Simulation summary

bare Mo(110), surface Mo atom (bonded to 10 Mo, and to 2 C of the adsorbate; 0.1 Å above the adsorbate-free surface's top heavy atom; one of 2 alike) beside intact adsorbed Pt(MeCp)Me3, coverage 0.89 per nm² by r²SCAN on r²SCAN+rVV10 geometries (remark: partly dissociated, with a bond stretched by over 18%) -> initial-state Bader charge of Mo (no core hole) 0.20 e, final-state partial charge on Mo from Bader analysis, including the charge of the core hole -0.26 e, peak-to-peak variation of the initial-state molybdenum 3d5/2 shift among like atoms 0.05 eV